Simulation summary

r²SCAN predicts that Sc2CuC (P4/nmm) has a bulk elastic modulus of 119 GPa.